Calculations on N adsorbed on free-standing single-layer 2H-MoTe2 with rev-vdW-DF2 (remark: the same atoms are lower as another defect; such values missed their lab check) yield a transition level ε(-/0) measured from the VBM of 0.89 eV, a transition level ε(-/0) measured down from the CBM of 0.22 eV and a (0/-1) transition level referenced to vacuum of -4.19 eV.
Calculations on Sr replacing Hf (Sr_Hf) in HZO [Pc] (ordered alloy, lowest-energy configuration for each charge state) with DD-r²SCAN (remark: not checked against measurements) yield a transition level ε(2-/0) measured from the VBM of 1.47 eV, a pressure coefficient of ε(0/-2) − E_V of 2 meV/GPa and a rate of change with pressure of E_C − E_T for the (0/-2) level of 12 meV/GPa.
Calculations on the O–H complex (O_i–H_i) in diamond cubic silicon [Fd-3m] (spin state with total moment 0 μB for defect charge +1 and 1 μB for defect charge 0) with r²SCAN (remark: one charge is never the lowest (negative U); this method missed its lab check) yield a transition level ε(0/+) measured from the VBM of 0.64 eV and a transition level ε(0/+) measured down from the CBM of 0.14 eV.
Calculations on Tc substituting for Ga in monoclinic InGaZnO₄ [P2/m] (with its cations ordered, net spin 3 μB at charge +1 and 4 μB at charge 0) with HSE yield a transition level ε(0/+) measured from the VBM of 2.70 eV and a transition level ε(0/+) measured down from the CBM of 0.32 eV.
With DD-RSH-CAM, we obtain for Ag replacing C (Ag_C) in 4H-silicon carbide [P6_3mc] (Wyckoff 2b site, 4-fold coordinated by Si, mean neighbour distance 1.88 Å) (remark: less sure for a partly filled d or f shell) a transition level ε(2+/3+) measured from the VBM of 1.26 eV and a transition level ε(2+/3+) measured down from the CBM of 2.07 eV.
Calculations on oxygen interstitial defect in a-In-Ga-O, In/Ga = 1/2 (site optimized at q = 0 to a peroxide unit, with Ga neighbors 1.91 and 1.94 Å from one O and 1.99 and 2.03 Å from the other) with HSE (remark: a learned potential made the glass; not checked against measurements, and a related check on crystals missed; one site in one model) yield a transition level ε(2-/0) measured from the VBM of 1.96 eV.
With r²SCAN with HSE06 band edges, we obtain for La replacing Nb (La_Nb) in ferroelectric lithium niobate (remark: less sure for a partly filled d or f shell; the host's gap is unsure) a transition level ε(2-/2+) measured from the VBM of 1.56 eV and a transition level ε(2-/2+) measured down from the CBM of 3.47 eV.
Calculations on Ru on Al's site in α-Al2O3 [R-3c] (net spin 2 μB at charge +1 and 1 μB at charge 0) with DD-r²SCAN yield a transition level ε(0/+) measured from the VBM of 3.64 eV and a transition level ε(0/+) measured down from the CBM of 6.51 eV.
Calculations on Hf adsorbed on free-standing single-layer 2H-MoSe2 with HSE (remark: such values missed their lab check) yield a transition level ε(+/2+) measured from the VBM of -0.14 eV, a transition level ε(+/2+) measured down from the CBM of 2.12 eV and a (+2/+1) transition level referenced to vacuum of -5.86 eV.
With r²SCAN+rVV10, we obtain for C_S–V_S complex with both defects in the same S plane of free-standing monolayer 2H-MoS2 (remark: such values missed their lab check) a transition level ε(0/+) measured from the VBM of -0.21 eV, a transition level ε(0/+) measured down from the CBM of 1.98 eV, a (+1/0) transition level referenced to vacuum of -6.37 eV, a transition level ε(-/0) measured from the VBM of 1.11 eV, a transition level ε(-/0) measured down from the CBM of 0.66 eV and a (0/-1) transition level referenced to vacuum of -5.05 eV.
Calculations on Mo replacing Be (Mo_Be) in wurtzite beryllium oxide [P6_3mc] with G0W0@r²SCAN + r²SCAN relaxation energies (remark: less sure for a partly filled d or f shell; an unsure finite-size correction; the carriers may be the host's own; a charge may not be stable; the host's gap may be too narrow; not converged with the cell's size; not checked against measurements) yield a transition level ε(3+/4+) measured from the VBM of 1.13 eV.
With DD-RSH-CAM, we obtain for an interstitial Ag atom (Ag_i) in hexagonal lanthanum oxide (remark: a lower state may be missing; less sure for a partly filled d or f shell; r2SCAN misplaces the host's 4f levels; the host's gap may be too wide; this method missed its lab check) a transition level ε(-/+) measured from the VBM of 4.68 eV and a transition level ε(-/+) measured down from the CBM of 1.60 eV.
Calculations on Cu replacing Ga (Cu_Ga) in zinc-blende gallium phosphide (energetically preferred configuration in each charge state) with HSE (remark: not checked against measurements) yield a transition level ε(-/0) measured from the VBM of 0.28 eV, a pressure coefficient of ε(0/-1) − E_V of -2 meV/GPa and a rate of change with pressure of E_C − E_T for the (0/-1) level of -18 meV/GPa. Experiment gives GaP (F-43m) a defect level above the valence band of 580 meV, or 0.58 eV (for Cu, acceptor).
Calculations on Mg replacing Si (Mg_Si) in zinc-blende GeSi [F-43m] with DD-RSH-CAM (remark: may be too deep; a charge may not be stable) yield a transition level ε(2-/-) measured from the VBM of 0.71 eV and a transition level ε(2-/-) measured down from the CBM of 0.30 eV.
Calculations on Mo replacing Si (Mo_Si) in sinoite (disilicon dinitride oxide) with r²SCAN with HSE06 band edges (remark: less sure for a partly filled d or f shell; an unsure finite-size correction; the host's gap may be too narrow) yield a transition level ε(3-/2-) measured from the VBM of 5.79 eV and a transition level ε(3-/2-) measured down from the CBM of 0.82 eV.
With r²SCAN+rVV10 with spin–orbit coupling, we obtain for S-substitutional Mo in freestanding ML 2H-WS2 (remark: such values missed their lab check) a transition level ε(0/+) measured from the VBM of 0.09 eV, a transition level ε(0/+) measured down from the CBM of 1.62 eV, a (+1/0) transition level referenced to vacuum of -5.63 eV, a transition level ε(-/0) measured from the VBM of 1.30 eV, a transition level ε(-/0) measured down from the CBM of 0.41 eV and a (0/-1) transition level referenced to vacuum of -4.42 eV.